Computed values

compound	symmetry	system	functional	calculated smallest direct gap [eV]
KRbBi₂F₈	P2/m	-	PBEsol	4.629
SrCaNCl	R3m	(0001) biaxial strain, ε = +2.4%	LDA	2.070